Calculated properties

Compound  Space group  Functional  Remark  Result
beta-AgGaO2  -  r2SCAN meta-GGA  -  mh* along the heaviest direction 10.49 m0; splitting between the top two valence bands at the VBM 0.11 eV; minimum energy separation to the next conduction band for states near the CBM 3.77 eV; smallest energy separation to the next band among states near the valence band maximum 0.00 eV
GaGeSe  P-3m1, no. 164  r2SCAN meta-GGA  -  mh* along the heaviest direction 0.79 m0; splitting between the top two valence bands at the VBM 0.01 eV; minimum energy separation to the next conduction band for states near the CBM 1.15 eV; smallest energy separation to the next band among states near the valence band maximum 0.00 eV; r2SCAN mean in-plane electron effective mass me* 0.13 m0
MnCl3  R3, no. 146  r2SCAN+rVV10  or more  mh* along the heaviest direction 50 m0
PbTiO3  Amm2, no. 38  r2SCAN meta-GGA  -  mh* along the heaviest direction 0.88 m0; splitting between the top two valence bands at the VBM 1.69 eV; minimum energy separation to the next conduction band for states near the CBM 0.31 eV; smallest energy separation to the next band among states near the valence band maximum 1.58 eV
NaMgP  Pnma  r2SCAN meta-GGA  -  mh* along the heaviest direction 1.70 m0; splitting between the top two valence bands at the VBM 0.15 eV; minimum energy separation to the next conduction band for states near the CBM 0.32 eV; smallest energy separation to the next band among states near the valence band maximum 0.00 eV; splitting between the spin-up and spin-down conduction band minima 0.00 eV; splitting between the spin-up and spin-down valence band maxima 0.00 eV
AlGe2Se  P-3m1  r2SCAN+rVV10  or more  mh* along the heaviest direction 50 m0
LiZn2InO4  Pc, no. 7  r2SCAN meta-GGA  -  mh* along the heaviest direction 3.07 m0; splitting between the top two valence bands at the VBM 0.01 eV; minimum energy separation to the next conduction band for states near the CBM 3.12 eV; smallest energy separation to the next band among states near the valence band maximum 0.00 eV
MgIn2S4  P-3m1, no. 164  r2SCAN+rVV10  or more  mh* along the heaviest direction 50 m0
Ba2PCl  R-3m, no. 166  r2SCAN+rVV10  -  mh* along the heaviest direction 11.15 m0; splitting between the top two valence bands at the VBM 0.09 eV; minimum energy separation to the next conduction band for states near the CBM 2.29 eV; smallest energy separation to the next band among states near the valence band maximum 0.00 eV; limited electron DOS mass 1.14 m0
Y2CdS4 thiospinel  -  r2SCAN meta-GGA  -  mh* along the heaviest direction 1.09 m0; splitting between the top two valence bands at the VBM 0.00 eV; smallest vertical energy difference between the electron band and the next band near the CB edge 1.10 eV; smallest energy separation to the next band among states near the valence band maximum 0.00 eV; splitting between the spin-up and spin-down conduction band minima 0.00 eV; splitting between the spin-up and spin-down valence band maxima 0.00 eV
MnS  P63/mmc, no. 194  r2SCAN+rVV10  -  mh* along the heaviest direction 0.60 m0; splitting between the top two valence bands at the VBM 0.00 eV; minimum energy separation to the next conduction band for states near the CBM 1.58 eV; smallest energy separation to the next band among states near the valence band maximum 0.00 eV
RbAu3Se2  P-3m1  r2SCAN+rVV10  -  mh* along the heaviest direction 0.96 m0; splitting between the top two valence bands at the VBM 0.00 eV; minimum energy separation to the next conduction band for states near the CBM 1.07 eV; smallest energy separation to the next band among states near the valence band maximum 0.00 eV